Calculated properties

the reaction SiCl4* → SiCl3* + Cl* on Si-terminated tetragonal WSi2(112) precovered with 2.4 O per nm² (1.24 nm² cell) was studied in harmonic transition-state theory on r2SCAN+rVV10//rev-vdW-DF2 (remark: the same calculation in rev-vdW-DF2 missed its lab check on clean surfaces' barriers; the surface itself rearranges; the layer has a lower arrangement that the search missed; counts from the reactant's rearranged layer; the top may be too high, as its layer is in a higher form than the reactant's), where its log10 of the reverse reaction rate per site in s⁻¹ at unit coverages and 300 °C equals -10.4.

AlH2(EtCp) adsorbed on Al/Ru-terminated RuAl(110) was studied in rev-vdW-DF2 (remark: this method missed its lab check; an adsorbate's ring lies on the surface, and has nearly left its metal), where its adsorbate binding energy (negative = attractive) equals -4.43 eV and its E_form (ref. Al(s), CH₄(g), H₂(g)) equals 3.29 eV.

A surface O atom (bonded to 2 Hf, and to Sn of the adsorbate; accepting an H bond from O; 0.6 Å below the adsorbate-free surface's top heavy atom) beside intact adsorbed SnCl4 on hydroxylated monoclinic HfO2(-111), with 2.3 terminal OH and 2.3 bridging OH per nm² (coverage 0.76 per nm²) was studied in r2SCAN+rVV10 (remark: a bond of the surface opens), where its shortest O–Hf bond length equals 2.17 Å, its maximum O–Hf bond length equals 2.28 Å, its O–Sn bond length to the adsorbate equals 1.99 Å and its d(H···A) of the H-bond accepted from O equals 1.72 Å.

An O atom (neighbours Ga at 1.91 Å (which has 4 O), Zn at 1.96 Å (4 O), Zn at 2.11 Å (4 O), In at 2.20 Å (5 O); 2.18 Å from the defect) at an O vacancy (charge +2; the missing O was bonded to 3 Ga and 1 Zn; nearest metals Ga at 2.1 Å, Ga at 2.3 Å, Ga at 2.3 Å, Zn at 2.4 Å and Ga at 3.0 Å) in a-InGaZnO (In:Ga:Zn = 1:3:2) was studied in r2SCAN meta-GGA (remark: such values missed their lab check; a learned potential made the glass), where its ¹⁷O quadrupole coupling C_Q (eQV_zz/h) equals -2.40 MHz and its EFG tensor asymmetry equals 0.81.

Within r2SCAN ΔSCF on r2SCAN+rVV10 geometries, a C atom (bonded to H, O and 2 C) of intact adsorbed iPrOH on bare bixbyite In2O3(111) (coverage 0.56 per nm²) is found to have a binding energy E_b of the carbon 1s level with respect to the vacuum level of the surface without adsorbates (calibrated to one measured line) of 292.08 eV.

Within harmonic transition-state theory on RPBE//rev-vdW-DF2, the reaction Al(MeCp)* → Al* + (MeCp)* on Al-terminated D023-ZrAl3(110) (remark: DFT didn't follow the whole path) is found to have a log10 of the rate constant of the forward reaction in s⁻¹ at 200 °C of 4.7, a log10 of the rate constant of the forward reaction in s⁻¹ at 300 °C of 6.1, a log10 of the rate constant of the forward reaction in s⁻¹ at 400 °C of 7.0, a log10 of the reverse reaction rate per site in s⁻¹ at unit coverages and 300 °C of 6.3 and a log10 of the reactive sticking probability at 300 °C of -1.4.

O₃ adsorbed on α-quartz SiO₂(101̄0) with 7.6 vicinal silanols per nm² (coverage 0.76 per nm², intact) was studied in r2SCAN+rVV10 (remark: this method missed its lab check), where its electronic adsorption energy ΔE_ads, exothermic negative equals -0.31 eV.

the reaction Ru(CH2CHCHCH2)(PhEt)* → Ru(PhEt)* + CH2CHCHCH2* on Ru(0001) (PhEt: ethylbenzene) was studied in harmonic transition-state theory on r2SCAN+rVV10//rev-vdW-DF2 (remark: the same calculation in rev-vdW-DF2 missed its lab check on barriers; a bond is so stretched that an adsorbate may be little more than its pieces; DFT didn't follow the whole path), where its log10 of the rate constant of the forward reaction in s⁻¹ at 200 °C equals 6.7, its log10 of the rate constant of the forward reaction in s⁻¹ at 300 °C equals 7.6 and its log10 of the rate constant of the forward reaction in s⁻¹ at 400 °C equals 8.2.

Te on Ge's site in diamond-cubic Ge [Fd-3m] (neutral, 1e20 defects/cm³) was studied in HSE06 (partly with r2SCAN force constants) + T-matrix and Boltzmann transport (remark: the same calculation in r2SCAN missed its lab check; from a small supercell, whose images affect the defect strongly; the force constants are rough), where its lattice thermal conductivity at 300 K with a boundary scattering length of 20 nm equals 6.89 W/m·K, its lattice thermal conductivity at 300 K with a boundary scattering length of 100 nm equals 12.9 W/m·K and its lattice thermal conductivity at 300 K with a boundary scattering length of 1000 nm equals 21.2 W/m·K.

Within r2SCAN ΔSCF on HSE06 geometries, a Ga atom (bonded to 3 O at 1.89 to 1.92 Å and 1 In at 2.71 Å; 1.8 Å from the defect's centre; 1.2 Å into the amorphous In3GaZn2O8 from the interface) at an O vacancy (charge 0; 1.1 Å into the amorphous In3GaZn2O8 from the interface) in a stack of amorphous Al2O3 on amorphous In3GaZn2O8 (remark: atoms' shifts narrowly missed their lab check; one small model of the interface; includes a wider rearrangement of the stack; atoms move off their sites) is found to have a Ga 2p binding energy shift with respect to the same atom without the defect of -0.61 eV.

the reaction AlH3(N(CH3)3)* → AlH3* + N(CH3)3* on Al/Rh-terminated RhAl(110) precovered with 15.8 Al per nm² (1.01 nm² cell) was studied in harmonic transition-state theory on r2SCAN+rVV10//rev-vdW-DF2 (remark: the same calculation in rev-vdW-DF2 missed its lab check on clean surfaces' barriers; the surface itself rearranges; an adsorbed state may be short-lived; the barrier may be too high, as the path starts above the reactants' lowest state; may be too fast, as any rise to the separated fragments isn't counted), where its log10 of the rate constant of the forward reaction in s⁻¹ at 200 °C equals 4.9, its log10 of the rate constant of the forward reaction in s⁻¹ at 300 °C equals 6.3 and its log10 of the rate constant of the forward reaction in s⁻¹ at 400 °C equals 7.4.

Te on As's site at the As core of the Frank partial of vacancy type in GaAs [F-43m] (Burgers vector 1/3⟨111⟩, line along ⟨110⟩, fault plane (111), lowest core structure found, one defect per 16.0 Å of line) was studied in dielectric-dependent r2SCAN hybrid on r2SCAN geometries (remark: the same calculation in r2SCAN missed its lab check in Si; includes the potential of a charged line, which depends on the cell), where its binding energy to the dislocation in charge state +1 (positive = attractive) equals 0.65 eV.